When BAl2N3 in Cc, no. 9 (biaxial ε_∥ = +1%, (100) plane) is calculated with HSE06 hybrid DFT, the theoretical smallest direct gap is 4.545 eV.

We ran MACE-MPA-0 (machine-learned potential) on ordered WNi3Mg0.5Zn1.5 in I4mm, no. 107 and found that its volume is 13 Å³/atom.

We ran DD-RSH-CAM on FrCs3Br4 in Cmmm (-2.25% biaxial strain in the (010) plane) and found that its theoretical smallest direct gap is 7.456 eV.

We ran MACE-MPA-0 (machine-learned potential) on ScYGe2O7 in C2, no. 5 (biaxial ε_∥ = -1.6%, (001) plane) (remark: without LO-TO splitting) and found that its highest zone-center phonon frequency is 846 cm-1.